{"compound": "CaYCuSe3", "space_group": "Cmcm", "method": "HSE06", "ion-clamped dielectric constant": 6.60, "index of refraction (n)": 2.57, "linear birefringence": 0.121, "normal-incidence reflectivity from ε_∞": 0.193, "α_el [Å³ per formula unit]": 21.7}
{"compound": "SrBi2SnO6", "space_group": "R3", "method": "HSE06", "ion-clamped dielectric constant": 4.80, "index of refraction (n)": 2.19, "linear birefringence": 0.063, "normal-incidence reflectivity from ε_∞": 0.139, "α_el [Å³ per formula unit]": 20.9}
{"compound": "calcium cyanate", "space_group": "R3c, No. 161", "method": "HSE06", "ion-clamped dielectric constant": 3.04, "index of refraction (n)": 1.74, "linear birefringence": 0.292, "normal-incidence reflectivity from ε_∞": 0.073, "α_el [Å³ per formula unit]": 7.42}
{"compound": "AsP2O7", "space_group": "P1", "method": "HSE06", "ion-clamped dielectric constant": 2.88, "index of refraction (n)": 1.70, "linear birefringence": 0.066, "normal-incidence reflectivity from ε_∞": 0.067, "α_el [Å³ per formula unit]": 11.5}